Relaxed structures from a DFT study of an extra O atom in amorphous TaB2

They can include metastable forms, forms that only their symmetry keeps from distorting, and reference structures, such as a clean host or a free molecule. Many lattices were held, and may come from another functional. Learned potentials proposed many of the starting structures, and made any amorphous part.

A cell of the glass after its guest was taken out (80 B and 40 Ta atoms), relaxed in r2SCAN:
120
Lattice="10.589 0.1449 0.1416 0.145 10.8994 -0.1532 0.1434 -0.1547 10.4245" pbc="T T T"
B 1.073 8.532 -0.076
B 6.915 3.543 0.128
B 2.115 4.224 0.112
B 9.938 8.704 0.132
B 8.303 4.361 0.402
B 0.483 4.542 0.428
Ta 4.367 5.11 0.47
Ta 5.206 9.944 0.517
B 5.62 7.343 0.605
Ta 8.551 1.738 0.745
Ta 0.871 2.212 0.657
B 3.202 2.859 0.658
B 9.105 10.254 0.666
B 4.594 1.546 0.948
Ta 3.153 7.849 0.916
B 8.549 6.068 1.007
B 10.278 6.178 1.025
Ta 7.779 8.396 1.01
B 7.431 10.73 1.037
B 1.453 0.08 1.055
B 0.52 7.544 1.14
B 3.062 10.151 1.285
B 10.342 0.268 1.565
B 7.374 3.397 2.026
B 5.574 8.207 2.048
B 4.365 3.031 2.059
Ta 6.679 6.05 2.34
Ta 9.612 4.185 2.366
B 3.167 6.124 2.416
B 6.569 9.841 2.422
Ta 2.243 4.096 2.525
Ta 1.226 9.345 2.516
Ta 2.947 1.217 2.558
B 10.001 1.668 2.617
Ta 6.113 1.323 2.706
B 5.85 3.762 2.709
B 4.487 4.956 2.784
B 0.82 2.311 3.046
Ta 9.531 7.337 2.991
B 8.38 2.121 3.077
Ta 8.94 10.558 3.087
B 2.642 7.567 3.168
B 7.486 8.428 3.307
Ta 4.094 9.499 3.294
B 1.718 6.171 3.597
B 5.694 7.878 3.687
B 0.164 5.41 3.873
B 5.678 4.961 4.048
B 0.541 3.681 4.062
B 8.867 5.548 4.248
B 2.312 10.568 4.316
B 1.889 2.626 4.416
Ta 4.354 3.021 4.441
B 10.297 8.999 4.404
B 0.51 10.459 4.406
B 4.207 0.602 4.482
B 7.731 1.235 4.524
Ta 7.422 3.658 4.551
Ta 3.877 6.199 4.643
B 8.597 8.741 4.732
Ta 6.513 9.99 4.787
Ta 9.897 2.04 5.042
Ta 7.056 6.784 5.055
B 9.826 4.432 5.181
B 5.005 8.257 5.196
Ta 1.815 8.35 5.229
B 6.273 1.637 5.271
Ta 1.686 4.744 5.771
B 5.606 4.878 5.789
B 1.374 0.019 5.951
B 4.855 1.095 6.043
Ta 9.812 6.924 5.998
B 3.919 4.192 6.242
B 7.741 2.178 6.273
Ta 3.805 10.095 6.346
B 3.953 7.737 6.404
B 7.947 8.719 6.367
Ta 9.801 10.173 6.384
B 2.709 6.693 6.523
Ta 2.689 1.994 6.663
B 9.81 4.434 6.943
B 8.929 1.304 7.043
B 6.634 5.667 7.073
B 1.411 9.685 7.102
Ta 5.663 2.976 7.161
B 1.2 6.865 7.154
Ta 6.895 0.205 7.322
B 7.905 6.96 7.281
B 0.421 8.408 7.426
B 8.322 5.232 7.514
B 0.189 5.56 7.549
Ta 5.906 8.238 7.46
B 1.638 0.3 7.653
B 3.112 3.944 7.681
Ta 4.446 5.794 7.713
B 4.654 0.967 7.804
B 9.256 6.451 8.394
Ta 2.745 8.304 8.404
B 5.074 10.32 8.446
Ta 8.34 3.097 8.511
Ta 0.946 3.649 8.515
Ta 8.677 8.718 8.611
B 8.954 0.788 8.679
B 1.269 1.491 8.71
B 6.614 9.764 9.024
B 2.892 4.796 9.125
B 10.199 1.934 9.347
Ta 0.435 10.379 9.295
B 5.901 3.579 9.403
Ta 7.171 5.89 9.444
Ta 1.048 6.287 9.48
B 3.33 6.39 9.534
B 4.873 7.256 9.519
B 6.526 8.15 9.666
Ta 3.214 0.633 9.755
Ta 6.314 1.167 9.787
B 4.639 2.613 10
B 9.343 6.859 10.101
B 9.91 3.47 10.321
B 2.408 9.559 10.293
